Computed values

The (11-20) surface of Mg2SeTe (R3m) (19.7 Å film) was studied in r2SCAN, where its IP equals 5.9 eV.

Within LDA, the (010) surface of Cu2HgSiSSe3 (Cm) (8.0 Å film) is found to have an IP of 5.6 eV.

tetragonal BiCa4Te2Br(100) (#139) (15.7-Å-thick slab) was studied in GAM, where its IP equals 3.9 eV.

A 2D form of Mo3S2Se4 was studied in r2SCAN+D3(BJ)-ATM (remark: doubtful), where its IP equals 5.5 eV.